At the DD-r²SCAN level, F substituting for O in baddeleyite-type HfO₂ (on O bonded to 3 Hf at 2.08 Å on average, magnetization 0 μB per cell at charge +1 and 1 μB per cell at charge 0) (remark: the host also self-traps holes; such values missed their lab check) shows a vertical emission energy if radiative (hole capture at charge 0) of 4.93 eV.
At the HISS level, Ir substituting for Si in beta-Si₃N₄ (net spin moment: 0 μB for charge -3, 1 μB for charge -4) (remark: a lower electronic state was found; an unsure charge correction; such values missed their lab check) shows a vertical emission energy if radiative (electron capture at charge -3) of 0.34 eV, a vertical photoionization energy (electron release from charge -4) of 2.87 eV, a vertical emission energy if radiative (hole capture at charge -4) of 3.76 eV and a vertical photoionization energy (hole release from charge -3) of 6.28 eV.